Calculated properties

compound & symmetry & system & method & remark & static dielectric constant \\
\hline
magnesium silicofluoride & Fm$\bar{3}$m & - & N12 & - & 4 \\
NbHfLaO$_{6}$ & P$\bar{3}$1c & biaxially strained by -0.5% in the (0001) plane & r2SCAN+D3(BJ)-ATM & - & 28 \\
Fr2CdH4 & I4/mmm & on the lattice of Fr2MgH4 & SOGGA & - & 21 \\
Sn$_{3}$GeO$_{8}$ & P$\bar{4}$m2 & under biaxial strain of +2% in the (110) plane, other dimensions fixed & r2SCAN+D3(BJ)-ATM & - & 30 \\
AuAsO$_{2}$ & P2$_{1}$/m & under biaxial strain of +1.6% in the (001) plane, other dimensions fixed & r²SCAN & doubtful: this method may have relaxed the cell to another structure than the given one & 13 \\
CaMg3SnN4 & Cm & - & r²SCAN & - & 26 \\
Ba2InO3F & P4/nmm & +2% biaxial strain in the (001) plane & GGA-PBEsol & - & 36 \\
Ac$_{4}$Se$_{3}$SBr$_{4}$ & I$\bar{4}$2m & - & r²SCAN & - & 13 \\